Calculated properties

[AM05] Ge9Si [I-4]: calculated band gap = 0.19 eV
[DFT-HSE06] ordered Hf1.5Zr0.5Ni2GaSb [C2, #5], ε_[001] = -2.4%, uniaxial: calculated band gap = 0.55 eV
[DFT-HSE06] AgAl4 [R-3m, #166], ε_[1-100] = -3.6%, uniaxial: calculated band gap = 0.00 eV
[DFT (LDA)] ZrRh [Pm-3m]: calculated band gap = 0.00 eV; vs experimental value: ZrRh (phase not stated): band gap = 0 eV (a metal, no gap)
[PBE0] SnPtS3Se [Pm, #6]: calculated band gap = 2.20 eV
[DFT-r2SCAN] ordered Sc4Pt2CuZn0.5Cd0.5 [P2/m, #10], (001)-plane biaxial strain: -0.8%: calculated band gap = 0.00 eV
[DFT-r2SCAN] BaPbTaNbO6 [F-43m, #216]: calculated band gap = 0.00 eV
[DFT-r2SCAN] ordered NbSe0.5S0.5 [Cm, #8], (001)-plane biaxial strain: -1%: calculated band gap = 0.00 eV
[DD-RSH-CAM] nitronium nitrate (N2O5) [P63/mmc, #194], under 0.5 GPa pressure: calculated band gap = 6.00 eV
[DFT-HSE06] TiPt2Si6 [P-3m1, #164]: calculated band gap = 0.00 eV
[TPSSh] Au2HgSiSeTe3 [P1, #1] (remark: doubtful): calculated band gap = 0.63 eV
[N12] Ag9Cu [P4/m], -1.5% biaxial strain in the (100) plane: calculated band gap = 0.00 eV
[rev-vdW-DF2] Pb3P2O8 [C2/m, #12] (remark: doubtful: it relaxed to a cell whose proportions differ from the given one's by over 8%): calculated band gap = 3.31 eV
[DFT-PBEsol] ordered Cd0.5Hg0.5Se0.5Te0.5 [R3m, #160]: calculated band gap = 0.00 eV
[DFT-PBEsol] TcOF4 [C2/c, #15]: calculated band gap = 0.00 eV
[HISS] TaWSSe3 [P-3m1, #164], under 8 GPa pressure: calculated band gap = 0.00 eV
[HSE06+D3(BJ)] Bi2TeSeS [C2/m, #12]: calculated band gap = 0.65 eV
[PBE0] Sc2S2Se [Immm, #71]: calculated band gap = 2.83 eV
[DFT-HSE06] BiMoN3 [Ama2, #40]: calculated band gap = 1.35 eV
[r2SCAN+rVV10] ZrNbRu2Co2 [Imm2, #44]: calculated band gap = 0.00 eV
[optB86b-vdW] BeCuGaSe3 [Cc]: calculated band gap = 0.93 eV
[DFT-PBEsol] Li5NBr2 [Immm, #71], (001)-plane biaxial strain: +3%: calculated band gap = 1.93 eV
[GW (G₀W₀@PBEsol)] PbMg4SSe4 [R3m, #160]: calculated band gap = 2.04 eV
[HISS] TiPt2Al [P4/mmm, #123]: calculated band gap = 0.00 eV